Computed values

HSE06 predicts that the Zr_Hf-Vac_O associate in monoclinic HfO2 (charge -1, spin 1/2, on the O site with 4 Hf at a mean 2.20 Å, about C1 symmetry, nucleus: Zr with 6 O at 2.12 to 2.28 Å, part of the defect and with the most spin) has a net spin on the atom (in its Voronoi cell) of 0.415 electrons, a net s spin on the atom (in its PAW sphere) of 0.028 electrons, a net p spin on the atom (in its PAW sphere) of 0.001 electrons, a net d spin on the atom (in its PAW sphere) of 0.262 electrons and a net f spin on the atom (in its PAW sphere) of 0.001 electrons.